First-principles data

Compound, Case, Method, Remark, Result
clean (111) surface of copper, "Si atom (bonded to 2 H and 2 C, and to 2 Cu of the surface) of intact adsorbed SiH2Me2, areal coverage of 1.14 per square nanometer", r2SCAN ΔSCF on r2SCAN+rVV10 geometries, not checked against measurements, "core-level Si 2p3/2 binding-energy shift (relative to Si bonded to 2 H and 2 C in gaseous SiH2Me2, after adding the adsorbate-free surface's work function) -1.19 eV; initial-state part of the Si 2p3/2 shift (relative to Si bonded to 2 H and 2 C in gaseous SiH2Me2, after adding the adsorbate-free surface's work function) 1.93 eV; final-state (screening) part of the Si 2p3/2 shift (relative to Si bonded to 2 H and 2 C in gaseous SiH2Me2, after adding the adsorbate-free surface's work function) -3.12 eV"
"O-covered Ir(111) (0.25 ML, fcc sites, 2×2)", "Si atom (bonded to O and 3 C) of intact adsorbed SiMe3(OH), areal coverage of 0.98 per square nanometer", RPBE ΔSCF on r2SCAN+rVV10 geometries, not checked against measurements, "core-level Si 2p3/2 binding-energy shift (relative to Si bonded to O and 3 C in gaseous SiMe3(OH), after adding the adsorbate-free surface's work function) -0.06 eV"
bare 4H-SiC(11-20), "Si atom (in C2H6ClSi; bonded to 2 C and Cl, and to C of the surface) of reacted SiMe3Cl (split into C2H6ClSi (on C and Si) and CH3 (on Si)), areal coverage of 0.93 per square nanometer", HSE06 ΔSCF on r2SCAN+rVV10 geometries, not checked against measurements; other products may be lower, shift of the silicon 2p3/2 binding energy from that of silicon bonded to 3 C and one Cl in trimethylsilyl chloride vapour 0.18 eV
"(NH2 + H)/Si(100)-(2×1) (one pair per dimer, all NH2 on one side of the row)", "Si atom (in SiH3; bonded to 3 H, and to Si of the surface) of reacted Si2H6 (split into H5NSi (with NH2 from the slab, with no bond to the surface) and SiH3 (on Si)), areal coverage of 0.85 per square nanometer", PBEsol ΔSCF on r2SCAN+rVV10 geometries, not checked against measurements; other products may be lower, ΔE_B(Si 2p3/2) relative to Si coordinated by 3 H and one Si in Si2H6 gas -2.40 eV
gaseous disilazane, "Si atom (bonded to 3 H and N; one of 2 alike), isolated molecule", CCSD(T) with a fixed core hole on r2SCAN+rVV10 geometries, -, Si 2p3/2 core-level shift with respect to Si bound to 4 H atoms in gaseous SiH4 -0.03 eV
pristine (101) facet of anatase TiO2, "Si atom (in H2ISi; bonded to 2 H and I, and to O of the surface) of reacted SiH2I2 (split into H2ISi (on O and Ti) and I (on Ti)), areal coverage of 0.86 per square nanometer", r2SCAN ΔSCF on r2SCAN+rVV10 geometries, not checked against measurements; other products may be lower, "Si 2p3/2 BE shift relative to gas-phase SiH2I2 (Si bonded to 2 H and 2 I) -0.98 eV; Si 2p3/2 core-level shift in the initial-state approximation, referenced to Si with 2 H and 2 I bonded neighbours in gaseous SiH2I2 0.03 eV; final-state contribution to the Si 2p3/2 core-level shift relative to Si bonded to 2 H and 2 I in gas-phase SiH2I2 -1.01 eV"
OH-terminated α-cristobalite SiO2(101) bearing 4.9 single Si–OH groups per square nanometer, "Si atom (in a molecule with no bond to the surface; bonded to O and 3 C) of intact adsorbed SiMe3(OH), areal coverage of 0.61 per square nanometer", PBEsol ΔSCF on r2SCAN+rVV10 geometries, not checked against measurements, core-level Si 2p3/2 binding-energy shift (relative to Si bonded to O and 3 C in gaseous SiMe3(OH)) 0.12 eV
bare β-Ga2O3(010), "Si atom (in H5Si2; bonded to 3 H and Si) of reacted Si2H6 (split into H5Si2 (on O) and H (on Ga)), coverage 0.73 per nm²", r2SCAN ΔSCF on r2SCAN+rVV10 geometries, "not checked against measurements; the surface is metastable, as it has a lower form; other products may be lower", "ΔE_B(Si 2p3/2) relative to Si coordinated by 3 H and one Si in Si2H6 gas 0.25 eV; initial-state Si 2p3/2 binding energy shift with respect to Si bound to 3 H and another Si in gaseous Si2H6 1.67 eV; relaxation contribution to the Si 2p3/2 chemical shift, referenced to silicon bonded to 3 H and one Si in the free Si2H6 molecule -1.42 eV"